Computed values

1. HI on the bare tungsten (110) surface, coverage 0.88 per nm², intact: rev-vdW-DF2 (remark: at best metastable, as a reacted form is lower in r2SCAN+rVV10) shortest bond from adsorbate I to surface W 2.83 Å